We ran r2SCAN on a randomly substituted solid solution of Cr0.75Ti0.25N (#225) and found that its mean nearest neighbour distances (Cr–N) is 2.08 Å and its mean nearest neighbour distances (Ti–N) is 2.10 Å.

When a randomly substituted solid solution of Cd0.625Pb0.375S (#194) is calculated with HSE06 (remark: The cell didn't keep the structure that is given, since the atoms of one kind of site moved 0.66 Å together, its atoms lie 0.49 Å (rms) from their sites and it was strained by 34%, so its values are those of a distorted form), the computed band gap with spin-orbit coupling is 1.58 eV.